Calculated properties

1. hexagonal zinc monosulfide (P6_3mc), electrons in the conduction band: HSE06 with spin–orbit coupling highest power factor over relaxation time (600 K) 4.7 ×10¹⁰ W/(m K² s), highest power factor over relaxation time (900 K) 8.2 ×10¹⁰ W/(m K² s)